Calculated properties

Task: estimate the DD-PBE0 on HSE06 geometries result for Ge$_{\mathrm{Si}}$ in beta-Si$_3$N$_4$ (charge -1, spin 1/2, about Cs symmetry, nucleus: Si with 4 N at 1.73 to 1.74 Å, 4.51 Å from the atom with the most spin) (remark: this charge is never the stable one).
Answer: net spin within the atom's Voronoi cell 0.005 electrons

Q: What does r2SCAN on HSE06 geometries give for Pt$_{\mathrm{i}}$ in diamond cubic Si (charge +1, spin 1/2, about C2h symmetry, nucleus: Si with 4 Si at 2.34 to 2.36 Å, 2.34 Å from the atom with the most spin, mean of 2 alike) (remark: probably depends on the cell's size)?
A: The net spin within the atom's Voronoi cell is 0.005 electrons.

Q: What does PBEsol on HSE06 geometries give for B$_{\mathrm{i}}$ in 4H-SiC (4H polytype, charge +2, spin 1/2, about C3v symmetry, nucleus: Si with 4 C at 1.87 to 2.02 Å, 3.67 Å from the atom with the most spin, mean of 3 alike)?
A: The net spin within the atom's Voronoi cell is 0.018 electrons.

Q: What does DD-PBE0 on HSE06 geometries give for interstitial Fe in alpha-quartz SiO2 [P3221] (charge +1, spin 3/2, about C2 symmetry, nucleus: Si with 4 O at 1.59 to 1.65 Å, 2.73 Å from the atom with the most spin)?
A: The net spin within the atom's Voronoi cell is -0.001 electrons.

Task: estimate the HSE result for interstitial H next to interstitial O in HfO2 [Pca21] (charge 0, spin 1/2, about C1 symmetry, nucleus: Hf with 8 O at 2.07 to 2.25 Å, 2.22 Å from the atom with the most spin) (remark: this charge is never the stable one; the electron may be partly the host's own).
Answer: net spin within the atom's Voronoi cell -0.010 electrons, s-projected spin magnetization within the atom's PAW sphere -0.001 electrons, p-projected spin magnetization within the atom's PAW sphere -0.001 electrons and integrated d spin density inside the atomic PAW sphere -0.010 electrons

Q: What does PBEsol on HSE06 geometries give for the V$_{\mathrm{O}}$–V$_{\mathrm{Sn}}$ center in rutile SnO$_2$ [No. 136] (charge -1, spin 1/2, about C1 symmetry, nucleus: Sn with 6 O at 1.97 to 2.10 Å, 5.04 Å from the atom with the most spin)?
A: The net spin within the atom's Voronoi cell is -0.001 electrons.